Q: What does optB88-vdW//r2SCAN+rVV10 give for the reaction Mo(NMe2)4 → Mo(NMe2)3* + NMe2* (with one of the surface's O pulled off it and onto the Mo; Mo(NMe2)4 = tetrakis(dimethylamido)molybdenum) on amorphous MoO3 with 4.1 OH/nm² (model of the native oxide on Mo) (1.46 nm² periodic slab model) (remark: r2SCAN+rVV10 missed its lab check on barriers; from a constrained structure, not a true saddle; its electronic state is in doubt; one patch of a glass that a learned potential made)?
A: The energy barrier with respect to the adsorbed state is 1.99 eV and the TS energy relative to separated reactants is -1.63 eV.

Q: What does ωB97M-V//ωB97X-D3(BJ) give for the gas-phase protolysis WH2Cp2 + HCOOH → WH2(HCOO)Cp + CpH?
A: The Eckart tunneling correction factor for the highest transition state at 100 °C is 1, the Eckart tunneling correction factor for the highest transition state at 200 °C is 1, the Eckart tunneling correction factor for the highest transition state at 300 °C is 1 and the Eckart tunneling correction factor for the highest transition state at 400 °C is 1.

Task: estimate the transition-state theory on optB88-vdW//r2SCAN+rVV10 result for trichloro(cyclopentadienyl)hafnium adsorbed on a full inhibitor layer of acetylacetone (enol) (bound by Hacac → C5H7O2* + ½ H2; 2.7 per nm²) on bare Cu(111) (1.48 nm² cell, gas at 10 Pa) (remark: not checked against measurements; it binds more strongly between the inhibitors; rates may be too high at low temperature; the inhibitors move aside, over an unknown barrier; with estimated vibrations).
Answer: log10 of the equilibrium fractional coverage by the intact molecule at 250 °C, ignoring reactions -6.9

Q: What does rev-vdW-DF2 give for the fragmentation of surface-bound Al(N(CH3)2)Cl into AlCl and N(CH3)2 adsorbates on the aluminum-terminated (100) facet of RuAl?
A: The Al–N distance in the transition state, breaking bond is 3.15 angstrom, the magnitude of the TS imaginary frequency with the slab atoms held fixed is 120 cm-1, the total net Bader charge of the adsorbed species in the TS geometry is -1.06 e and the zero-point energy correction to the forward activation energy is -0.07 eV.

Task: estimate the rev-vdW-DF2 result for the reaction Rh(cod)* → Rh* + cod* on Rh(211) (cod: 1,5-cyclooctadiene) (remark: this method puts whole depositions too far uphill).
Answer: reaction energy with each species adsorbed separately 0.19 eV

Q: What does r2SCAN on r2SCAN+rVV10 geometries give for one N2 molecule in ZrO2 in the amorphous state (deepest energy well in a single cell, centered 2.01 Å from the closest atom of the undisturbed matrix, with a closest contact of 2.41 Å between N and Zr) (remark: not checked against measurements; a learned potential made the glass; for the intact gas, which may also react with the glass)?
A: The incorporation energy relative to the isolated gas species (negative if bound) is 1.32 eV.

Task: estimate the LDA result for P21/c Hf0.5Zr0.5O2 with 6.25% of the cations replaced by Ge (epitaxially strained to the (001) plane of the polar phase at -2% biaxial strain, in its own lowest-energy orientation, single Hf15Zr15Ge2O64 SQS) (remark: not checked against measurements).
Answer: calculated VBM–CBM gap (counting any defect levels) 3.42 eV

Task: estimate the a collision-limit estimate on PBE0-D3(BJ) result for the gas-phase reaction Hf(nPr)Cl3 → HfCl3 + nPr (remark: not checked against measurements).
Answer: log10 of the upper-bound first-order rate constant (s⁻¹) in the high-pressure limit at 200 °C -13.4, log10 of the upper-bound first-order rate constant (s⁻¹) in the high-pressure limit at 300 °C -7.7 and log10 of the upper-bound first-order rate constant (s⁻¹) in the high-pressure limit at 400 °C -3.7

Q: What does r2SCAN give for the intrinsic I1 fault on the (0001) plane in hexagonal zinc(II) oxide in P63mc (3% tensile strain normal to the plane, including the work done against the constant normal stress) (remark: not checked against measurements)?
A: The fault energy per unit area is 27.0 mJ/m².

Q: What does r2SCAN+rVV10 in VASP give for AlCl3 over chlorinated rutile TiO2(110) bearing Cl at 2.6 nm⁻² in terminal and 2.6 nm⁻² in bridging sites (undissociated, 0.87 molecules/nm²) (remark: not checked against measurements; depends on the slab's thickness)?
A: The ΔE_ads relative to ½ Al2Cl6(g) is -1.06 eV.

Q: What does HSE06 ΔSCF give for an O atom (bonded to 2 Hf at 1.92 to 1.95 Å with an angle of 159°; 2.7 Å from the defect's centre; 0.7 Å into the monoclinic HfO2 from the interface) at an O vacancy with added 2 H (charge 0; 1.2 Å into the monoclinic HfO2 from the interface) in a stack of monoclinic HfO2(001) on amorphous SiO2 (remark: atoms' shifts narrowly missed their lab check; one small model of the interface)?
A: The ΔEB(O 1s) relative to the same atom in the defect-free system is 0.19 eV.

Task: estimate the r2SCAN result for a Ga atom (bonded to 4 O; 3.71 Å from the defect) at interstitial H (charge +1; as a hydroxyl; nearest metals Ga at 2.6 Å, In at 2.6 Å, Ga at 2.7 Å, In at 2.8 Å and In at 3.0 Å) in amorphous phase of In-Ga-Zn-O with 2:3:1 cation stoichiometry (remark: such values missed their lab check; a learned potential made the glass).
Answer: ⁷¹Ga quadrupolar coupling constant C_Q 10.7 MHz and EFG tensor asymmetry 0.69

Q: What does LAK on r2SCAN geometries give for a Zn atom (bonded to 4 O; 3.86 Å from the defect) at interstitial H (charge -1; as a hydroxyl; nearest metals Zn at 2.5 Å, Zn at 2.5 Å, Zn at 2.5 Å, Zn at 2.6 Å and Zn at 3.1 Å) in amorphous phase of In-Ga-Zn-O with 1:1:4 cation stoichiometry (remark: such values missed their lab check; a learned potential made the glass; metals trap two of the electrons, and in HSE06 such forms are almost never as stable as charge +1)?
A: The ⁶⁷Zn quadrupole coupling constant (C_Q) is 20.0 MHz.

Q: What does PBEsol on rescaled r2SCAN geometries give for a free-standing 1.21 nm diameter [110] nanowire of IrAl in Pm-3m (36 atoms per repeat, as Al18Ir18) (remark: not checked against measurements)?
A: The energy ΔE above the bulk crystalline phase (T = 0 K) is 0.794 eV per atom and the effective surface energy γ_eff at 0 K (excess energy per nominal area) is 2.86 J m-2.

Task: estimate the HSE06 result for N on O's site in a stack of monoclinic HfO2(001) between TiN(111) electrodes (1.1 Å from the electrode's outer plane at interface 1, at a site bonded to 2 Hf + 1 Ti, 6.3×10¹³ per cm²) (remark: one site in one model; the defect moves or rebonds away from this site; far spins add noise; not checked against measurements).
Answer: E_f(EF,electrode) relative to molecular N2 and molecular O2 2.70 eV

Q: What does r2SCAN give for Zn on Al's site in α-Al2O3 in R-3c (charge -1)?
A: The mean Bader charge per atom for 3 O atoms lying 1.9 Å from the defect center is -1.60 e, the mean Bader charge per atom for 3 O atoms lying 2.2 Å from the defect center is -1.64 e, the Bader charge of one Al atom 2.7 Å from the defect center is 2.52 e, the mean Bader charge per atom for 3 Al atoms lying 2.8 Å from the defect center is 2.52 e, the mean Bader charge per atom for 3 Al atoms lying 3.2 Å from the defect center is 2.52 e and the mean Bader charge per atom for 2 O atoms lying 3.2 Å from the defect center is -1.68 e.

Q: What does harmonic transition-state theory on RPBE//rev-vdW-DF2 give for the surface reaction cyclo[CH(O)CHCHCHCH](ads) → Cp(ads) + O(ads) on Mo(321)?
A: The base-10 logarithm of the forward reaction rate constant in s⁻¹ at 200 °C is 10.8, the base-10 logarithm of the forward reaction rate constant in s⁻¹ at 300 °C is 11.3, the base-10 logarithm of the forward reaction rate constant in s⁻¹ at 400 °C is 11.6 and the log10 of the reverse rate coefficient in s⁻¹ per surface site at 300 °C, for unit coverages of the reacting species is -7.8.

Task: estimate the r2SCAN+rVV10 result for anatase TiO2 with 2 In for Ti and 2 Sb for Ti in 8 formula units (lowest arrangement found, stress-free) (remark: this method missed its lab check; these methods wrongly put other TiO2 phases below rutile).
Answer: energy relative to rutile 137.7 meV per formula unit

Task: estimate the LAK + Landauer transport result for the 105-degree asymmetric grain boundary joining (3 -1 -4) and (-1 -5 4) planes in TiSi2 with the C54 structure (lattice parameters ordered a < b < c) (remark: the same calculation in r2SCAN missed its lab check on pure metals' clean boundaries).
Answer: specific resistance 2.39 fΩ m², mean electron reflection probability for incidence from the (3 -1 -4) grain 60.4 %, mean electron reflection probability for incidence from the (-1 -5 4) grain 59.7 % and conductance per area from the Landauer formula 0.2517 ×10¹⁵ S/m²

Q: What does HSE06 give for the complex formed by a fluorine interstitial and a germanium dopant on an indium site in c-indium(III) oxide (charge +1, spin 1/2, on the In site with 6 O at a mean 2.18 Å, about C1 symmetry, nucleus: O with 1 Ge at 1.89 Å and 2 In at 2.29 to 2.37 Å, with the most spin) (remark: a lower, rearranged state exists)?
A: The ¹⁷O A-tensor eigenvalue of smallest magnitude is 72.5 MHz, the ¹⁷O A-tensor eigenvalue of intermediate magnitude is 73.2 MHz, the largest-magnitude principal value of the ¹⁷O hyperfine tensor is -301 MHz and the core-polarization contribution to the ¹⁷O isotropic hyperfine coupling constant is 108 MHz.

Q: What does r2SCAN give for B on Si's site next to interstitial Na in alpha-quartz SiO2 in P3221 (charge +1, C1 symmetry, local vibrational mode: the 3rd highest of 4, in a phonon gap)?
A: The modal KE fraction (O neighbour, 1.35 Å from defect B) is 0.29, the normalised kinetic energy distribution (KED) weight of the Si atom contributing more to the mode out of 2 nearby is 0.20, the modal KE fraction (O neighbour, 1.39 Å from defect B) is 0.16, the fraction of the mode's kinetic energy on a nearby Si atom (smaller contribution of 2 such atoms) is 0.14 and the fraction of the mode's kinetic energy localized on the defect's B atom is 0.12.

Q: What does B2GP-PLYP-D3(BJ)//ωB97X-D3(BJ) give for gaseous CH2Cl (name: chloromethyl radical) (remark: not checked against measurements)?
A: The vertical ionization energy is 8.82 eV, the electron affinity at the fixed neutral geometry is -0.07 eV and the vertical photodetachment energy of the anion is 1.49 eV.

Q: What does CCSD(T)//ωB97X-D3(BJ) give for gaseous RuO2I (name: iododioxoruthenium) (remark: not checked against measurements; a ground state's spin is unsure)?
A: The adiabatic ionization potential is 9.73 eV.

Q: What does transition-state theory on optB88-vdW//r2SCAN+rVV10 give for the reaction O-H* + Ru(PhEt)(Et-chd) → O-Ru(Et-chd)(PhEt·H)* (Ru(PhEt)(Et-chd) = (1-ethyl-1,4-cyclohexadiene)(ethylbenzene)ruthenium) on amorphous Ta2O5 with 4.7 OH per nm² (1.27 nm² cell, gas at 10 Pa) (remark: r2SCAN+rVV10 missed its lab check on sticking probabilities; a lower path may exist; one patch of a glass that a learned potential made; the path runs on past a lower product; the product can fall back, so it assumes a further step that takes 1 s; the slab has a lower form; with estimated vibrations)?
A: The log10 of the net turnover frequency in s⁻¹ at 150 °C, neglecting competing reactions is -7.5, the log10 of the net turnover frequency in s⁻¹ at 250 °C, neglecting competing reactions is -6.4, the log10 of the net turnover frequency in s⁻¹ at 350 °C, neglecting competing reactions is -7.5 and the log10 of the net turnover frequency in s⁻¹ at 450 °C, neglecting competing reactions is -8.7.